First-principles data

When the band of the symmetric N-C stretch of CH3 bonded to N (one mode per cell) at the reacting site before the step O-H* + (O)2Hf(C5H5)(NMe2)* → (O)3Hf(C5H5)* + HNMe2 (earlier: HfCp(NMe2)3 binds at O-H and loses NMe2 as HNMe2, then the grafted group loses NMe2 as HNMe2 to another O-H) on OH-terminated amorphous SiO2 (4.1 OH nm⁻²) (1.5 nm² cell) is calculated with r²SCAN+rVV10 (remark: not checked against measurements; one small patch, and a learned potential made the glass), the per-cell infrared absorption intensity for light polarized normal to the surface is 5.3 km/mol.